Pt₂CuAl (I4̄m2) by PBEsol -> elastic constant C13 182.2 GPa, elastic constant C33 286.5 GPa, elastic constant C44 41.92 GPa, Drude plasma energy (along c) 7.274 eV, resistivity times mean free path, ρλ (mean over directions) 10.55 10⁻¹⁶ Ω m², resistivity times mean free path, ρλ (in the basal plane) 15.07 10⁻¹⁶ Ω m²
ordered Sn₀.₂Si₀.₈C (P3m1) by PBEsol -> elastic constant C13 61.82 GPa, elastic constant C33 487.7 GPa, elastic constant C44 123.3 GPa
ordered In₀.₅Ga₀.₅AlO₃ (R3) by PBE -> elastic constant C13 100.4 GPa, elastic constant C33 316.3 GPa, elastic constant C44 74.09 GPa, Poisson's ratio (Hill average) 0.294, longitudinal speed of sound in a polycrystal 7.542 km/s, transverse speed of sound in a polycrystal 4.074 km/s
ReSSe (R3m), at the lattice parameters of WSSe by PBE+D3(BJ) -> elastic constant C13 31.32 GPa, elastic constant C33 56.21 GPa, elastic constant C44 19.44 GPa, Poisson's ratio (Hill average) 0.259
ScInN2 (R-3m) by PBE -> elastic constant C13 86.54 GPa, elastic constant C33 353.2 GPa, elastic constant C44 92.92 GPa
GeSc₄Te₇ (P3̄m1) by optB88-vdW -> elastic constant C13 25.78 GPa, elastic constant C33 65.42 GPa, elastic constant C44 22.85 GPa, Poisson's ratio (Hill average) 0.257, longitudinal speed of sound in a polycrystal 3.736 km/s, transverse speed of sound in a polycrystal 2.138 km/s
stannite CZGS (I4̄2m) by PBEsol -> elastic constant C13 71.10 GPa, elastic constant C33 115.6 GPa, elastic constant C44 50.30 GPa, Poisson's ratio (Hill average) 0.316, longitudinal speed of sound in a polycrystal 5.463 km/s, transverse speed of sound in a polycrystal 2.835 km/s
ordered Sc₀.₂₅Ga₀.₂₅Al₀.₅N (P3m1) by PBE -> elastic constant C13 100.9 GPa, elastic constant C33 299.4 GPa, elastic constant C44 61.77 GPa, Poisson's ratio (Hill average) 0.293, longitudinal speed of sound in a polycrystal 8.405 km/s, transverse speed of sound in a polycrystal 4.548 km/s
infinite-layer SrCuO₂ by PBEsol -> elastic constant C13 47.92 GPa, elastic constant C33 174.4 GPa, elastic constant C44 54.41 GPa, Poisson's ratio (Hill average) 0.260, longitudinal speed of sound in a polycrystal 6.079 km/s, transverse speed of sound in a polycrystal 3.461 km/s
ordered Sc₀.₆In₀.₄N (R3̄m) by PBE -> elastic constant C13 88.64 GPa, elastic constant C33 354.5 GPa, elastic constant C44 84.90 GPa, Poisson's ratio (Hill average) 0.253, longitudinal speed of sound in a polycrystal 7.414 km/s, transverse speed of sound in a polycrystal 4.264 km/s
RbSr₂AsI₂ (P6̄m2) by PBEsol -> elastic constant C13 12.09 GPa, elastic constant C33 46.69 GPa, elastic constant C44 14.23 GPa, Poisson's ratio (Hill average) 0.263, longitudinal speed of sound in a polycrystal 3.093 km/s, transverse speed of sound in a polycrystal 1.753 km/s
Ga₃PAs₂ (I4̄m2) by PBE -> elastic constant C13 44.89 GPa, elastic constant C33 107.0 GPa, elastic constant C44 54.96 GPa, Poisson's ratio (Hill average) 0.227, Vickers hardness (empirical estimate) 6.636 GPa, longitudinal speed of sound in a polycrystal 5.116 km/s
TaNbN (P3m1) by PBE -> elastic constant C13 193.6 GPa, elastic constant C33 416.8 GPa, elastic constant C44 112.9 GPa, Drude plasma energy (mean over directions) 5.845 eV, Drude plasma energy (in the basal plane) 5.613 eV, Drude plasma energy (along c) 6.284 eV
MoSeTe (P6̄m2) by LDA -> elastic constant C13 14.89 GPa, elastic constant C33 56.75 GPa, elastic constant C44 23.71 GPa, Poisson's ratio (Hill average) 0.196
TiInN₂ (P4/mmm), at the lattice parameters of HfTiN₂ by LDA -> elastic constant C13 211.1 GPa, elastic constant C33 531.5 GPa, elastic constant C44 110.0 GPa, Poisson's ratio (Hill average) 0.306, longitudinal speed of sound in a polycrystal 7.933 km/s, transverse speed of sound in a polycrystal 4.195 km/s
TiAsCl (P3m1) by PBE+D3(BJ) -> elastic constant C13 10.30 GPa, elastic constant C33 46.72 GPa, elastic constant C44 13.41 GPa
ZnSiN2 (P3m1) by PBE -> elastic constant C13 76.56 GPa, elastic constant C33 366.5 GPa, elastic constant C44 71.73 GPa
CaZnO₂ (P6̄m2) by PBEsol -> elastic constant C13 68.87 GPa, elastic constant C33 217.6 GPa, elastic constant C44 62.78 GPa, Poisson's ratio (Hill average) 0.356
ordered Mg₀.₅Zn₀.₅Se (P3m1) by PBE -> elastic constant C13 31.92 GPa, elastic constant C33 89.95 GPa, elastic constant C44 16.49 GPa, Poisson's ratio (Hill average) 0.327, longitudinal speed of sound in a polycrystal 4.329 km/s, transverse speed of sound in a polycrystal 2.197 km/s
BaHgSe2 (R-3m) by PBE -> elastic constant C13 18.77 GPa, elastic constant C33 51.75 GPa, elastic constant C44 1.73 GPa
InGa₂B₂N₅ (I4̄m2) by PBEsol -> elastic constant C13 162.7 GPa, elastic constant C33 421.5 GPa, elastic constant C44 145.0 GPa, Poisson's ratio (Hill average) 0.262, longitudinal speed of sound in a polycrystal 8.154 km/s, transverse speed of sound in a polycrystal 4.631 km/s
ordered W₀.₅Mo₀.₅O₂ (P6̄m2) by PBE+D3(BJ) -> elastic constant C13 9.96 GPa, elastic constant C33 58.38 GPa, elastic constant C44 10.79 GPa
Hf₂N₂Se (P3̄m1) by PBEsol -> elastic constant C13 96.01 GPa, elastic constant C33 279.9 GPa, elastic constant C44 101.0 GPa, Poisson's ratio (Hill average) 0.281, longitudinal speed of sound in a polycrystal 5.235 km/s, transverse speed of sound in a polycrystal 2.890 km/s
NiCuAl₂ (P4/mmm) by LDA -> elastic constant C13 144.2 GPa, elastic constant C33 196.7 GPa, elastic constant C44 124.1 GPa, Poisson's ratio (Hill average) 0.307, longitudinal speed of sound in a polycrystal 6.515 km/s, transverse speed of sound in a polycrystal 3.438 km/s